DFT results

Crystal & Symmetry & System & Theory & Result \\
\hline
cubic caesium silver antimony chloride & - & (110)-plane biaxial strain: +1% & DFT-PBEsol & lowest zone-center optical phonon frequency (negative if imaginary) 15.62 cm-1; average electronic part of the relative permittivity 4.797; long-wavelength index of refraction (isotropic average) 2.190 \\
tetragonal Pb2HfTiO6 & P4/mmm, No. 123 & - & DFT-PBEsol & volume 13.0 Å3/atom \\
SnGeSi2O8 & Imm2 & - & optB88-vdW & electron band mass 0.28 mₑ \\
monoclinic HfCo2PtSi4 & Pm, No. 6 & - & DFT-PBE & DOS near E_F (about ±0.2 eV) 0.443 states/eV per atom \\